DFT results

## Cu₅Pt₆Rh [Immm, no. 71]
r²SCAN results
EFG Vzz (Rh): 1.69 ×10²¹ V/m²
ηQ(Rh): 0.90

## Rh₄Fe₃Mg [Pmmm, no. 47]
r²SCAN results
EFG Vzz (Mg): -0.28 ×10²¹ V/m²
ηQ(Mg): 0.71
magnitude of the Mg quadrupole coupling constant: 1.34 MHz
highest Mg NQR frequency: 0.370 MHz

## Sn₆SbTe₃S₂ [C2/m, no. 12]
r2SCAN+rVV10 results
EFG Vzz (Sb): -7.47 ×10²¹ V/m²
ηQ(Sb): 0.67
magnitude of the Sb quadrupole coupling constant: 98.0 MHz
highest Sb NQR frequency: 27.4 MHz
EFG Vzz (S): -0.99 ×10²¹ V/m²
ηQ(S): 0.84

## SnCrLiCl₆ [P3̄1c, no. 163]
r2SCAN+U results
EFG Vzz (Li): 0.012 ×10²¹ V/m²
ηQ(Li): 0.00
magnitude of the Li quadrupole coupling constant: 0.012 MHz
highest Li NQR frequency: 0.006 MHz
EFG Vzz (Cr): 0.009 ×10²¹ V/m²
ηQ(Cr): 0.94

## BiIn₂Mg₄ [Cmcm, no. 63]
r²SCAN results
EFG Vzz (In): -13.1 ×10²¹ V/m²
ηQ(In): 0.69
magnitude of the In quadrupole coupling constant: 244 MHz
highest In NQR frequency: 39.0 MHz
EFG Vzz (Bi): 47.8 ×10²¹ V/m²
ηQ(Bi): 0.05

## SnRh₆Ba₂As [R3̄, no. 148]
r²SCAN results
EFG Vzz (Sn): -18.3 ×10²¹ V/m²
ηQ(Sn): 0.00
EFG Vzz (As): 5.20 ×10²¹ V/m²
ηQ(As): 0.00
magnitude of the As quadrupole coupling constant: 39.1 MHz
highest As NQR frequency: 19.6 MHz

## C24H32I6N4Pb [P-1]
r2SCAN+rVV10 results
EFG Vzz (Pb): 9.71 ×10²¹ V/m²
ηQ(Pb): 0.17

## Ga₄PdIr₃Y₂ [P4̄m2, no. 115]
r²SCAN results
EFG Vzz (Y): 3.77 ×10²¹ V/m²
ηQ(Y): 0.42
EFG Vzz (Pd): 9.37 ×10²¹ V/m²
ηQ(Pd): 0.00
magnitude of the Pd quadrupole coupling constant: 150 MHz
highest Pd NQR frequency: 44.9 MHz

## MgPd3Ag2 [Cmmm]
r²SCAN results
EFG Vzz (Mg): 0.17 ×10²¹ V/m²
ηQ(Mg): 0.05
magnitude of the Mg quadrupole coupling constant: 0.825 MHz
highest Mg NQR frequency: 0.247 MHz

## C₆H₈N₂OS [P2₁/c, no. 14]
r2SCAN+rVV10 results
EFG Vzz (O): -14.8 ×10²¹ V/m²
ηQ(O): 0.09
magnitude of the O quadrupole coupling constant: 9.14 MHz
highest O NQR frequency: 2.74 MHz
EFG Vzz (S): 20.4 ×10²¹ V/m²
ηQ(S): 0.66

## C13H13NO3 [P-1]
r2SCAN+rVV10 results
EFG Vzz (N): -5.58 ×10²¹ V/m²
ηQ(N): 0.06
magnitude of the N quadrupole coupling constant: 2.76 MHz
highest N NQR frequency: 2.11 MHz

## Hf₂ULi₂Se₆ [C2/m, no. 12]
r²SCAN results
EFG Vzz (Li): 0.03 ×10²¹ V/m²
EFG Vzz (Hf): -4.85 ×10²¹ V/m²
ηQ(Hf): 0.41
magnitude of the Hf quadrupole coupling constant: 395 MHz
highest Hf NQR frequency: 83.2 MHz

## VAgICl₆ [P1, no. 1]
r2SCAN+rVV10 results
EFG Vzz (Ag): 3.65 ×10²¹ V/m²
ηQ(Ag): 0.14
EFG Vzz (V): 11.3 ×10²¹ V/m²
ηQ(V): 0.08
magnitude of the V quadrupole coupling constant: 14.2 MHz
highest V NQR frequency: 3.05 MHz

## SrPt3Rh4O12 [Im-3]
r²SCAN results
EFG Vzz (Sr): 0.00 ×10²¹ V/m²
EFG Vzz (Rh): 1.82 ×10²¹ V/m²
ηQ(Rh): 0.00
EFG Vzz (O): -10.3 ×10²¹ V/m²
ηQ(O): 0.29
magnitude of the O quadrupole coupling constant: 6.41 MHz

## KSbS₂ [P2/c, no. 13]
r2SCAN+rVV10 results
EFG Vzz (K): 1.28 ×10²¹ V/m²
ηQ(K): 0.39
magnitude of the K quadrupole coupling constant: 1.86 MHz
highest K NQR frequency: 0.955 MHz
EFG Vzz (Sb): -26.7 ×10²¹ V/m²
ηQ(Sb): 0.72

## GaCd₂AgTe₄ [I4̄2m, no. 121]
r2SCAN+rVV10 results
EFG Vzz (Ag): 3.57 ×10²¹ V/m²
ηQ(Ag): 0.00
EFG Vzz (Cd): -0.69 ×10²¹ V/m²
ηQ(Cd): 0.00
EFG Vzz (Ga): 0.164 ×10²¹ V/m²
ηQ(Ga): 0.00

## AuAsTe [Pca2₁, no. 29]
r2SCAN+rVV10 results
EFG Vzz (As): 15.0 ×10²¹ V/m²
ηQ(As): 0.61
magnitude of the As quadrupole coupling constant: 113 MHz
highest As NQR frequency: 59.9 MHz
EFG Vzz (Te): -27.4 ×10²¹ V/m²
ηQ(Te): 0.64

## Nb10Ge6C [P-31m]
r²SCAN results
EFG Vzz (Ge): 9.42 ×10²¹ V/m²
ηQ(Ge): 0.87
magnitude of the Ge quadrupole coupling constant: 44.7 MHz
highest Ge NQR frequency: 6.96 MHz
EFG Vzz (C): -0.31 ×10²¹ V/m²
ηQ(C): 0.00

## Zn₂Pd₅ScCa₂ [P4/mbm, no. 127]
r²SCAN results
EFG Vzz (Ca): -0.97 ×10²¹ V/m²
ηQ(Ca): 0.56
magnitude of the Ca quadrupole coupling constant: 0.955 MHz
highest Ca NQR frequency: 0.198 MHz
EFG Vzz (Sc): -2.67 ×10²¹ V/m²
ηQ(Sc): 0.00

## Y2RuAl3 [P63/mmc]
r²SCAN results
EFG Vzz (Al): -2.24 ×10²¹ V/m²
ηQ(Al): 0.06
magnitude of the Al quadrupole coupling constant: 7.94 MHz
highest Al NQR frequency: 2.38 MHz

## CaScCu2 [P4/mmm]
r²SCAN results
EFG Vzz (Ca): -2.46 ×10²¹ V/m²
ηQ(Ca): 0.00
magnitude of the Ca quadrupole coupling constant: 2.43 MHz
highest Ca NQR frequency: 0.520 MHz
EFG Vzz (Sc): 2.13 ×10²¹ V/m²
ηQ(Sc): 0.00

## Mo₂NbFeSe₈ [Pmm2, no. 25]
r2SCAN+rVV10 results
EFG Vzz (Fe): -2.02 ×10²¹ V/m²
ηQ(Fe): 0.67
EFG Vzz (Nb): -9.29 ×10²¹ V/m²
ηQ(Nb): 0.41
magnitude of the Nb quadrupole coupling constant: 71.9 MHz
highest Nb NQR frequency: 11.8 MHz

## Sn₄Mg₂Ba [Immm, no. 71]
r²SCAN results
EFG Vzz (Ba): -3.65 ×10²¹ V/m²
ηQ(Ba): 0.55
magnitude of the Ba quadrupole coupling constant: 20.8 MHz
highest Ba NQR frequency: 10.9 MHz
EFG Vzz (Mg): 0.75 ×10²¹ V/m²
ηQ(Mg): 0.35

## LaPt3Zn2 [P6/mmm]
r²SCAN results
EFG Vzz (La): 6.37 ×10²¹ V/m²
ηQ(La): 0.00
magnitude of the La quadrupole coupling constant: 31.7 MHz
highest La NQR frequency: 6.80 MHz
EFG Vzz (Zn): -6.66 ×10²¹ V/m²
ηQ(Zn): 0.00